Relaxed structures from a DFT study of Mo(NH3)P adsorbed on Mo/N-terminated β-Mo2N(001)

They can include metastable forms and reference structures, such as a clean host or a free molecule. Learned potentials proposed many of the starting structures, and made any amorphous part.

A slab (H3Mo73N37P), relaxed in rev-vdW-DF2 with the first 72 atoms held:
114
Lattice="12.0037 0 0 -3.0009 9.0027 0 0 0 27.5" pbc="T T F"
Mo 1.511 1.5 6
Mo 7.512 1.5 6
Mo -1.49 4.501 6
Mo 4.511 4.501 6
Mo 1.51 7.502 6
Mo 7.512 7.502 6
N 0.01 0 6.094
N 6.012 0 6.094
N 3.011 3.001 6.094
N 9.013 3.001 6.094
N 0.01 6.002 6.094
N 6.012 6.002 6.094
Mo 4.511 1.5 6.189
Mo 10.513 1.5 6.189
Mo 1.511 4.501 6.189
Mo 7.512 4.501 6.189
Mo -1.49 7.502 6.189
Mo 4.511 7.502 6.189
Mo 3.011 0 7.997
Mo 9.013 0 7.997
Mo 0.01 3.001 7.997
Mo 6.012 3.001 7.997
Mo 3.011 6.002 7.997
Mo 9.013 6.002 7.997
N 1.511 1.5 8.091
N 7.512 1.5 8.091
N -1.49 4.501 8.091
N 4.511 4.501 8.091
N 1.51 7.502 8.091
N 7.512 7.502 8.091
Mo 0.01 0 8.185
Mo 6.012 0 8.185
Mo 3.011 3.001 8.185
Mo 9.013 3.001 8.185
Mo 0.01 6.002 8.185
Mo 6.012 6.002 8.185
Mo 4.511 1.5 9.993
Mo 10.513 1.5 9.993
Mo 1.511 4.501 9.993
Mo 7.512 4.501 9.993
Mo -1.49 7.502 9.993
Mo 4.511 7.502 9.993
N 3.011 0 10.088
N 9.013 0 10.088
N 0.01 3.001 10.088
N 6.012 3.001 10.088
N 3.011 6.002 10.088
N 9.013 6.002 10.088
Mo 1.511 1.5 10.182
Mo 7.512 1.5 10.182
Mo -1.49 4.501 10.182
Mo 4.511 4.501 10.182
Mo 1.51 7.502 10.182
Mo 7.512 7.502 10.182
Mo 0.01 0 11.99
Mo 6.012 0 11.99
Mo 3.011 3.001 11.99
Mo 9.013 3.001 11.99
Mo 0.01 6.002 11.99
Mo 6.012 6.002 11.99
N 4.511 1.5 12.084
N 10.513 1.5 12.084
N 1.511 4.501 12.084
N 7.512 4.501 12.084
N -1.49 7.502 12.084
N 4.511 7.502 12.084
Mo 3.011 0 12.178
Mo 9.013 0 12.178
Mo 0.01 3.001 12.178
Mo 6.012 3.001 12.178
Mo 3.011 6.002 12.178
Mo 9.013 6.002 12.178
N 6.001 0.01 14.038
N 9.028 2.989 14.05
Mo 7.595 1.433 14.062
N 3.006 3.015 14.069
Mo 4.533 4.48 14.122
N -0.003 6.005 14.064
N 6.001 5.997 14.075
Mo 1.465 7.545 14.148
N -2.984 8.991 14.054
Mo 1.525 1.512 14.163
Mo 4.449 1.473 14.242
Mo 7.529 4.534 14.214
Mo 10.492 4.5 14.175
Mo 4.529 7.534 14.246
Mo 7.533 7.454 14.156
Mo 10.517 1.481 14.253
Mo 1.483 4.493 14.262
Mo -1.475 7.528 14.256
Mo 0.02 0.044 16.045
Mo 2.987 0.036 16
Mo 0.022 3.007 15.991
Mo 2.907 6.093 15.956
Mo 2.991 8.98 16.027
Mo 5.996 8.955 15.99
Mo 6.099 2.894 16.064
Mo 2.986 2.967 16.106
Mo 8.972 3.104 16.08
Mo 8.944 5.93 16.081
Mo 0.014 6.025 16.056
Mo 6.085 6.01 16.124
N 7.569 1.415 16.233
N 4.31 4.731 16.237
N -1.423 4.503 16.32
N 7.556 7.572 16.314
N 1.494 1.512 16.387
N 1.427 7.59 16.361
P 7.51 4.485 17.64
Mo 5.157 3.957 17.877
H 4.582 1.697 19.231
N 4.946 2.56 19.652
H 5.857 2.344 20.068
H 4.308 2.836 20.403

A slab (H3Mo73N37P), relaxed in rev-vdW-DF2 with the first 72 atoms held:
114
Lattice="12.0037 0 0 -3.0009 9.0027 0 0 0 27.5" pbc="T T F"
Mo 1.511 1.5 6
Mo 7.512 1.5 6
Mo -1.49 4.501 6
Mo 4.511 4.501 6
Mo 1.51 7.502 6
Mo 7.512 7.502 6
N 0.01 0 6.094
N 6.012 0 6.094
N 3.011 3.001 6.094
N 9.013 3.001 6.094
N 0.01 6.002 6.094
N 6.012 6.002 6.094
Mo 4.511 1.5 6.189
Mo 10.513 1.5 6.189
Mo 1.511 4.501 6.189
Mo 7.512 4.501 6.189
Mo -1.49 7.502 6.189
Mo 4.511 7.502 6.189
Mo 3.011 0 7.997
Mo 9.013 0 7.997
Mo 0.01 3.001 7.997
Mo 6.012 3.001 7.997
Mo 3.011 6.002 7.997
Mo 9.013 6.002 7.997
N 1.511 1.5 8.091
N 7.512 1.5 8.091
N -1.49 4.501 8.091
N 4.511 4.501 8.091
N 1.51 7.502 8.091
N 7.512 7.502 8.091
Mo 0.01 0 8.185
Mo 6.012 0 8.185
Mo 3.011 3.001 8.185
Mo 9.013 3.001 8.185
Mo 0.01 6.002 8.185
Mo 6.012 6.002 8.185
Mo 4.511 1.5 9.993
Mo 10.513 1.5 9.993
Mo 1.511 4.501 9.993
Mo 7.512 4.501 9.993
Mo -1.49 7.502 9.993
Mo 4.511 7.502 9.993
N 3.011 0 10.088
N 9.013 0 10.088
N 0.01 3.001 10.088
N 6.012 3.001 10.088
N 3.011 6.002 10.088
N 9.013 6.002 10.088
Mo 1.511 1.5 10.182
Mo 7.512 1.5 10.182
Mo -1.49 4.501 10.182
Mo 4.511 4.501 10.182
Mo 1.51 7.502 10.182
Mo 7.512 7.502 10.182
Mo 0.01 0 11.99
Mo 6.012 0 11.99
Mo 3.011 3.001 11.99
Mo 9.013 3.001 11.99
Mo 0.01 6.002 11.99
Mo 6.012 6.002 11.99
N 4.511 1.5 12.084
N 10.513 1.5 12.084
N 1.511 4.501 12.084
N 7.512 4.501 12.084
N -1.49 7.502 12.084
N 4.511 7.502 12.084
Mo 3.011 0 12.178
Mo 9.013 0 12.178
Mo 0.01 3.001 12.178
Mo 6.012 3.001 12.178
Mo 3.011 6.002 12.178
Mo 9.013 6.002 12.178
N 6 0.01 14.038
N 9.028 2.989 14.05
Mo 7.595 1.433 14.062
N 3.006 3.015 14.069
Mo 4.532 4.479 14.121
N -0.003 6.006 14.064
N 6 5.997 14.075
Mo 1.465 7.545 14.148
N -2.984 8.991 14.054
Mo 1.524 1.512 14.164
Mo 4.449 1.473 14.242
Mo 7.529 4.534 14.214
Mo 10.491 4.5 14.175
Mo 4.529 7.534 14.246
Mo 7.532 7.454 14.155
Mo 10.517 1.481 14.254
Mo 1.483 4.493 14.262
Mo -1.475 7.528 14.256
Mo 0.02 0.044 16.045
Mo 2.987 0.036 16
Mo 0.022 3.007 15.991
Mo 2.907 6.093 15.956
Mo 2.991 8.98 16.028
Mo 5.996 8.956 15.99
Mo 6.099 2.894 16.064
Mo 2.985 2.967 16.106
Mo 8.971 3.104 16.08
Mo 8.944 5.93 16.081
Mo 0.014 6.025 16.056
Mo 6.085 6.009 16.124
N 7.569 1.415 16.233
N 4.311 4.731 16.235
N -1.424 4.503 16.32
N 7.556 7.572 16.314
N 1.494 1.512 16.388
N 1.427 7.59 16.362
P 7.509 4.485 17.641
Mo 5.156 3.96 17.876
H 4.604 1.696 19.232
N 4.935 2.571 19.657
H 5.836 2.378 20.105
H 4.266 2.837 20.385

A slab (H3Mo73N37P), relaxed in rev-vdW-DF2 with the first 72 atoms held:
114
Lattice="12.0037 0 0 -3.0009 9.0027 0 0 0 27.5" pbc="T T F"
Mo 1.511 1.5 6
Mo 7.512 1.5 6
Mo -1.49 4.501 6
Mo 4.511 4.501 6
Mo 1.51 7.502 6
Mo 7.512 7.502 6
N 0.01 0 6.094
N 6.012 0 6.094
N 3.011 3.001 6.094
N 9.013 3.001 6.094
N 0.01 6.002 6.094
N 6.012 6.002 6.094
Mo 4.511 1.5 6.189
Mo 10.513 1.5 6.189
Mo 1.511 4.501 6.189
Mo 7.512 4.501 6.189
Mo -1.49 7.502 6.189
Mo 4.511 7.502 6.189
Mo 3.011 0 7.997
Mo 9.013 0 7.997
Mo 0.01 3.001 7.997
Mo 6.012 3.001 7.997
Mo 3.011 6.002 7.997
Mo 9.013 6.002 7.997
N 1.511 1.5 8.091
N 7.512 1.5 8.091
N -1.49 4.501 8.091
N 4.511 4.501 8.091
N 1.51 7.502 8.091
N 7.512 7.502 8.091
Mo 0.01 0 8.185
Mo 6.012 0 8.185
Mo 3.011 3.001 8.185
Mo 9.013 3.001 8.185
Mo 0.01 6.002 8.185
Mo 6.012 6.002 8.185
Mo 4.511 1.5 9.993
Mo 10.513 1.5 9.993
Mo 1.511 4.501 9.993
Mo 7.512 4.501 9.993
Mo -1.49 7.502 9.993
Mo 4.511 7.502 9.993
N 3.011 0 10.088
N 9.013 0 10.088
N 0.01 3.001 10.088
N 6.012 3.001 10.088
N 3.011 6.002 10.088
N 9.013 6.002 10.088
Mo 1.511 1.5 10.182
Mo 7.512 1.5 10.182
Mo -1.49 4.501 10.182
Mo 4.511 4.501 10.182
Mo 1.51 7.502 10.182
Mo 7.512 7.502 10.182
Mo 0.01 0 11.99
Mo 6.012 0 11.99
Mo 3.011 3.001 11.99
Mo 9.013 3.001 11.99
Mo 0.01 6.002 11.99
Mo 6.012 6.002 11.99
N 4.511 1.5 12.084
N 10.513 1.5 12.084
N 1.511 4.501 12.084
N 7.512 4.501 12.084
N -1.49 7.502 12.084
N 4.511 7.502 12.084
Mo 3.011 0 12.178
Mo 9.013 0 12.178
Mo 0.01 3.001 12.178
Mo 6.012 3.001 12.178
Mo 3.011 6.002 12.178
Mo 9.013 6.002 12.178
N 6.022 5.997 14.048
N -2.978 8.997 14.043
N 6.009 0.023 14.074
Mo 7.545 1.47 14.11
N 2.995 3.026 14.058
N 9.025 2.986 14.067
N 0.015 6.01 14.059
Mo 7.59 7.419 14.067
Mo 1.504 1.507 14.159
Mo 4.49 1.517 14.247
Mo 10.562 1.544 14.244
Mo -1.488 4.477 14.166
Mo 4.468 4.567 14.16
Mo 1.546 7.499 14.164
Mo 4.472 7.495 14.213
Mo 1.474 4.489 14.257
Mo 7.535 4.506 14.25
Mo -1.495 7.485 14.263
Mo 0.03 0.021 16.039
Mo 3.029 0.033 15.982
Mo 0.008 2.996 15.997
Mo 2.996 2.976 16.047
Mo 5.937 3.097 15.954
Mo 9.031 5.971 15.997
Mo 9.049 3.016 16.103
Mo -0.026 5.985 16.053
Mo 5.895 6.046 16.076
Mo 3.047 6.102 16.08
Mo 2.991 8.944 16.121
Mo 6.126 8.914 16.068
N 7.304 1.688 16.226
N 7.603 7.427 16.236
N 1.498 1.505 16.345
N 4.419 4.514 16.322
N 1.398 7.507 16.326
N -1.463 4.475 16.379
P 4.52 7.531 17.639
Mo 8.065 0.873 17.882
H 10.355 1.403 19.169
N 9.464 1.186 19.634
H 9.602 0.342 20.199
H 9.246 1.963 20.265
